Formula; Symmetry; Theory; Result
GaRuSc; P-62m; PBEsol+DMFT; "largest lasting moment of a d shell in the paramagnet 0.061 μB; largest instantaneous moment of a d shell 1.480 μB; mass enhancement of the quasiparticles 1.061"
Ni2TiP2; P-3m1; PBEsol+DMFT; "largest lasting moment of a d shell in the paramagnet 0.088 μB; largest instantaneous moment of a d shell 1.586 μB; mass enhancement of the quasiparticles 1.236"
Mn2As; P4/nmm; PBEsol+DMFT; "largest lasting moment of a d shell in the paramagnet 2.890 μB; largest instantaneous moment of a d shell 3.214 μB"
AlZnNi; Imma; PBEsol+DMFT; "largest lasting moment of a d shell in the paramagnet 0.034 μB; largest instantaneous moment of a d shell 0.924 μB; mass enhancement of the quasiparticles 1.115"
ordered W0.5Mo0.5SiC2; P3m1; PBEsol+DMFT; "largest lasting moment of a d shell in the paramagnet 0.161 μB; largest instantaneous moment of a d shell 1.724 μB; mass enhancement of the quasiparticles 1.079"
Mo2TaZr; Fm-3m; PBEsol+DMFT; "largest lasting moment of a d shell in the paramagnet 0.161 μB; largest instantaneous moment of a d shell 1.765 μB; mass enhancement of the quasiparticles 1.095"
SnFe9Si2; Immm; PBEsol+DMFT; "largest lasting moment of a d shell in the paramagnet 2.325 μB; largest instantaneous moment of a d shell 2.591 μB"
ordered ZrHf1.5Ti0.5O; Imm2; PBEsol+DMFT; "largest lasting moment of a d shell in the paramagnet 0.122 μB; largest instantaneous moment of a d shell 1.585 μB; mass enhancement of the quasiparticles 1.044"